Simulation summary

HISS run on Pb2SnSSe2 in P-3m1, -2% biaxial strain in the (10-10) plane finished: volume = 26.9 Å³ per atom
PBEsol run on orthorhombic perovskite lanthanum scandate, +2.4% strain along the [010] axis, no transverse cell relaxation finished: energy relative to the unstrained cell = 5.765 meV/atom, uniaxial stress, positive in tension = 5.663 GPa
PBEsol run on orthorhombic dititanium carbide in Cmcm, No. 63 finished: energy of formation = -0.65 eV per atom
r2SCAN run on trigonal Al2 As1 In1 P2 in P3m1, No. 156, under biaxial strain of +1.5% in the (10-10) plane finished: calculated smallest direct gap = 1.361 eV
mBJ run on rhombohedral Ba1 Li4 Sb2 in R-3m, No. 166 finished: calculated band gap = 1.08 eV
r2SCAN0 run on Pb2Sn2Se2TeS in Cm, -1.6% uniaxial strain along [010] (remark: doubtful: the cells may differ in a second way, such as a distortion that only some of them made, so their differences needn't come from the stated change) finished: volume = 29.6 Å³ per atom
r2SCAN run on Zn4Hf3SnO12 in P-1 finished: calculated band gap = 3.21 eV
HSE06 run on monoclinic ordered Ga0.2Sc0.4Al0.4N in C2, No. 5 finished: calculated band gap = 4.00 eV
PBEsol run on trigonal C1 N1 P2 Ta4 in P-3m1, No. 164 (remark: without LO-TO splitting) finished: top optical phonon = 650 cm⁻¹
PBEsol+D4 run on tetragonal H4 K1 Mg1 Rb1 in I4mm, No. 107, at p = 10 GPa finished: static permittivity = 6.3
PBEsol run on orthorhombic Hf1 O4 Pb1 in Cmmm, No. 65 (remark: without LO-TO splitting) finished: top optical phonon = 706 cm⁻¹
HSE06 run on trigonal Ag1 F6 Hf1 K1 in P312, No. 149 finished: lowest optical phonon at the zone centre (negative if imaginary) = 25.54 cm⁻¹
PBEsol run on Hf4RhIn in P4/mmm, -2.4% biaxial strain in the (001) plane finished: volume = 19.8 Å³ per atom
PET-OMat-S (machine-learned potential) run on orthorhombic La1 Rh1 Ru1 in Imma, No. 74 finished: volume = 19.1 Å³ per atom
r2SCAN+rVV10+SOC run on tetragonal Al1 Ca1 Ga1 S4 in P4/nbm, No. 125 finished: mean electron mass = 0.38 electron masses
HSE06 run on tetragonal Ir2 La1 Zr2 in I4/mmm, No. 139 finished: density of states within about 0.2 eV of the Fermi level = 0.627 states/eV per atom